crystal, case, functional, surface energy [J/m²]
scheelite-type ZrGeO4(001) surface, 5.3 Å film, PBEsol, 1.06